As4Fe4LiMg (space group P4mm), (0 0 1) facet, sites: 1 by RPA, on RPBE's structures => RPA adsorption energy of COOH 0.25 eV, RPA adsorption energy of HCOO 0.55 eV, RPA adsorption energy of COOH relative to that of HCOO -0.30 eV
CoTe3 (space group Pnnm), (0 0 1) facet, sites: 1 by RPA, on RPBE's structures => RPA adsorption energy of COOH -0.34 eV, RPA adsorption energy of HCOO -0.74 eV, RPA adsorption energy of COOH relative to that of HCOO 0.40 eV